Computed values

Formula	Symmetry	Functional	Remark	Result
tetragonal La2Zn2SbAsO2	P4mm, tetragonal	DFT-r2SCAN	-	highest phonon frequency 514 cm-1; highest longitudinal phonon frequency at gamma 514 cm-1; mean phonon frequency 183 cm-1; Debye temperature of the mean phonon frequency 350 K; widest phonon gap 30 cm-1; zero point energy 34.0 meV/atom
Hg(OH)F	P212121	DFT-r2SCAN	-	highest phonon frequency 2970 cm-1; highest longitudinal phonon frequency at gamma 2970 cm-1; mean phonon frequency 589 cm-1; Debye temperature of the mean phonon frequency 1129 K; widest phonon gap 1573 cm-1; zero point energy 109.5 meV/atom
monoclinic NiSb(PO4)2	P21/m, monoclinic	r²SCAN+U	has imaginary modes; may be too low, without LO-TO splitting	highest phonon frequency 1266 cm-1
orthorhombic BaSr2TiO5	Immm, orthorhombic	DFT-r2SCAN	-	highest phonon frequency 761 cm-1; highest longitudinal phonon frequency at gamma 667 cm-1; mean phonon frequency 277 cm-1; Debye temperature of the mean phonon frequency 531 K; widest phonon gap 0 cm-1; zero point energy 51.5 meV/atom
SrMg(CO3)2	R-3	DFT-r2SCAN	-	highest phonon frequency 1579 cm-1; highest longitudinal phonon frequency at gamma 1579 cm-1; mean phonon frequency 556 cm-1; Debye temperature of the mean phonon frequency 1066 K; widest phonon gap 315 cm-1; zero point energy 103.3 meV/atom
tetragonal BaSrAg2Se2F2	P4mm, tetragonal	DFT-r2SCAN	-	highest phonon frequency 351 cm-1; highest longitudinal phonon frequency at gamma 351 cm-1; mean phonon frequency 134 cm-1; Debye temperature of the mean phonon frequency 257 K; widest phonon gap 15 cm-1; zero point energy 24.9 meV/atom
tetragonal Cu2FeSiSe4	I-42m, tetragonal	DFT-r2SCAN	-	highest phonon frequency 407 cm-1; highest longitudinal phonon frequency at gamma 407 cm-1; mean phonon frequency 175 cm-1; Debye temperature of the mean phonon frequency 337 K; widest phonon gap 145 cm-1; zero point energy 32.6 meV/atom
orthorhombic SrPd	Cmcm, orthorhombic	DFT-r2SCAN	may be too low, without LO-TO splitting	highest phonon frequency 151 cm-1
monoclinic Mg2CdO3	Cc, monoclinic	DFT-r2SCAN	-	highest phonon frequency 655 cm-1; highest longitudinal phonon frequency at gamma 655 cm-1; mean phonon frequency 355 cm-1; Debye temperature of the mean phonon frequency 682 K; widest phonon gap 12 cm-1; zero point energy 66.1 meV/atom
MgAs4	P41212	DFT-r2SCAN	-	highest phonon frequency 300 cm-1; highest longitudinal phonon frequency at gamma 300 cm-1; mean phonon frequency 175 cm-1; Debye temperature of the mean phonon frequency 336 K; widest phonon gap 42 cm-1; zero point energy 32.6 meV/atom
monoclinic LiCu2BP2O8(OH)2	C2/c, monoclinic	DFT-r2SCAN	-	highest phonon frequency 3688 cm-1; highest longitudinal phonon frequency at gamma 3688 cm-1; mean phonon frequency 639 cm-1; Debye temperature of the mean phonon frequency 1226 K; widest phonon gap 2442 cm-1; zero point energy 118.8 meV/atom
tetragonal GdBi2O4Br	P4/mmm, tetragonal	DFT-r2SCAN	-	highest phonon frequency 570 cm-1; mean phonon frequency 247 cm-1; Debye temperature of the mean phonon frequency 474 K; widest phonon gap 0 cm-1; zero point energy 46.0 meV/atom; isochoric specific heat at 298 K 0.239 J/(g K)
monoclinic K2NaRuF6	P21/c, monoclinic	DFT-r2SCAN	-	highest phonon frequency 582 cm-1; highest longitudinal phonon frequency at gamma 582 cm-1; mean phonon frequency 233 cm-1; Debye temperature of the mean phonon frequency 447 K; widest phonon gap 177 cm-1; zero point energy 43.4 meV/atom
tetragonal CaLa2Se4	I-42d, tetragonal	r²SCAN+rVV10	-	highest phonon frequency 230 cm-1; highest longitudinal phonon frequency at gamma 230 cm-1; mean phonon frequency 127 cm-1; Debye temperature of the mean phonon frequency 244 K; widest phonon gap 0 cm-1; zero point energy 23.7 meV/atom
monoclinic SrGeN2	C2/c, monoclinic	DFT-r2SCAN	-	highest phonon frequency 786 cm-1; highest longitudinal phonon frequency at gamma 786 cm-1; mean phonon frequency 355 cm-1; Debye temperature of the mean phonon frequency 681 K; widest phonon gap 54 cm-1; zero point energy 66.0 meV/atom
cubic Li2PtGa	F-43m, cubic	DFT-r2SCAN	-	highest phonon frequency 445 cm-1; mean phonon frequency 239 cm-1; Debye temperature of the mean phonon frequency 459 K; widest phonon gap 121 cm-1; zero point energy 44.5 meV/atom; isochoric specific heat at 298 K 0.313 J/(g K)
ZrMnSi	Pnma	DFT-r2SCAN	may be too low, without LO-TO splitting	highest phonon frequency 388 cm-1
Cr2TiO5	Cmcm	r²SCAN+U	-	highest phonon frequency 832 cm-1; highest longitudinal phonon frequency at gamma 832 cm-1; mean phonon frequency 416 cm-1; Debye temperature of the mean phonon frequency 798 K; widest phonon gap 0 cm-1; zero point energy 77.3 meV/atom
double perovskite Sr2CeIrO6	-	DFT-r2SCAN	may be too low, without LO-TO splitting	highest phonon frequency 703 cm-1
tetragonal Ba2OSe	P4/nmm, tetragonal	r²SCAN+rVV10	-	highest phonon frequency 457 cm-1; highest longitudinal phonon frequency at gamma 457 cm-1
tetragonal Sr2CuO2I2	I4/mmm, tetragonal	r²SCAN+rVV10	-	highest phonon frequency 497 cm-1; highest longitudinal phonon frequency at gamma 486 cm-1; mean phonon frequency 187 cm-1; Debye temperature of the mean phonon frequency 358 K; widest phonon gap 0 cm-1; zero point energy 34.7 meV/atom
cubic Mn2Pt2O7	Fd-3m, cubic	r²SCAN+U	may be too low, without LO-TO splitting	highest phonon frequency 782 cm-1
orthorhombic cesium pertechnetate (CsTcO4)	Pnma, orthorhombic	DFT-r2SCAN	-	highest phonon frequency 969 cm-1; highest longitudinal phonon frequency at gamma 968 cm-1; mean phonon frequency 336 cm-1; Debye temperature of the mean phonon frequency 644 K; widest phonon gap 542 cm-1; zero point energy 62.4 meV/atom
GaAsO4	I41md	DFT-r2SCAN	-	highest phonon frequency 853 cm-1; mean phonon frequency 433 cm-1; Debye temperature of the mean phonon frequency 830 K; widest phonon gap 20 cm-1; zero point energy 80.4 meV/atom; isochoric specific heat at 298 K 0.498 J/(g K)